{"compound": "a-Si₂N₂O (NH₂: 1.7 nm⁻², OH: 3.4 nm⁻², NH: 3.4 nm⁻²)", "system": "reaction O-H* + Ge2H6 → O-GeH2(GeH3)* + H2, lateral cell area: 1.18 nm²", "method": "ωB97M-V//r2SCAN+rVV10", "remark": "r2SCAN+rVV10 missed its lab check on barriers; its edge-sharing tetrahedra may be unusually reactive; one patch of a glass that a learned potential made; the slab has a lower form", "activation barrier from the adsorbed state [eV]": 1.91, "energy of the transition state with respect to the separated reactants [eV]": 1.35}
{"compound": "AlMe2(OiPr) adsorbed on α-cristobalite SiO2(101) with 4.9 Si-CH3 per nm²", "system": "undissociated, 0.61 molecules/nm²", "method": "r2SCAN+rVV10", "shortest nonbonded Al···H distance between adsorbate Al and surface H [Å]": 2.40, "largest change in aluminum-oxygen bond length on adsorption [Å]": 0.012}